Simulation summary

* S₆Se₄Sn₄Ta [P3m1], Sb_Sn center (site 2 of 4), site fraction 1/12: r2SCAN+D3(BJ) substitution energy E_sub 1.20 eV
* HfTiZn₂ [Fm3̄m]: r2SCAN length of lattice vector a 6.409 Å
* C₃TaVW (112̄0) [P3m1], film 4.6 angstroms in thickness: SG4 (remark: doubtful: it includes the strain energy of another functional's geometry) surface energy γ 3.35 J/m2
* Ca3Cu4Si2 [C2/m]: r2SCAN length of lattice vector a 10.84 Å, b-axis lattice constant 4.053 Å, c-axis length 8.579 Å, crystal density 4.075 g/cm3, average nearest-neighbor distance 2.562 Å, lattice angle β of the conventional cell 111.4 degrees
* Cs4In2S5 [P-1], Tl substituting for Cs (4-fold site), 1 in 16: PBEsol theoretical largest spacing between adjacent energy levels near the Fermi level 2.229 eV, theoretical energy gap between occupied and unoccupied states 2.229 eV
* Ir5CoAl4, (110) film, about 8 Å thick, with Ni for the outermost Co: HSE06 (remark: doubtful: the cells may be in different spin or electronic states, so their differences needn't come from the stated change) spin polarisation in the vicinity of the Fermi level 30.67 %
* Ge₅Sn [P4̄m2]: r2SCAN+rVV10 density of states N(E) averaged over approximately EF ± 0.4 eV 0.049 states/eV per atom
* TiNb [Pm-3m], (110) surface, 18.2 Å film: r2SCAN average nearest-neighbor distance 2.763 Å, z_max − z_min of the slab's atomic positions 16.05 Å, separation of the closest pair of atoms 2.671 Å
* Mo₂ReS₈Sn [Imm2], Fe_Mo center, site fraction 1/4: r2SCAN+rVV10 density of states N(E) averaged over approximately EF ± 0.4 eV 0.224 states/eV per atom
* AsSeCl [P21/m]: MACE-MPA-0+D3(BJ) (machine-learned potential) compression modulus 21 GPa
* CaH₂O₂ [P2₁/c], neutral V_O center (4-fold site), supercell size: 40 atoms: PBEsol theoretical largest spacing between adjacent energy levels near the Fermi level 4.373 eV, theoretical energy gap between occupied and unoccupied states 4.373 eV
* H₆Mg₂Sr [P4/mmm], Sb_Mg center, site fraction 1/8: SCAN total spin magnetic moment of the cell 1 Bohr magnetons, highest spin magnetic moment among all atomic sites 0.265 Bohr magnetons
* Au₃CuNi₂Sn₆ [P3̄1m], Zn_Au center (next to 2 Ni and 6 Sn), site fraction 1/9: BEEF-vdW density of states N(E) averaged over approximately EF ± 0.4 eV 0.449 states/eV per atom
* Al₄AsPSb₂ (112̄0) [P3m1], film 6.2 angstroms in thickness: PET-OMAD-S+D3(BJ) (machine-learned potential) surface energy γ 0.87 J/m2
* Ag₃Bi₄MgSr₂ [C222], Hf_Sr center, site fraction 1/6: PBEsol density of states N(E) averaged over approximately EF ± 0.4 eV 0.257 states/eV per atom
* AlAs₃Sc₄Se₃ [Pmm2]: PBEsol (remark: doubtful) harmonic mean of the directional hole effective masses 1.503 m0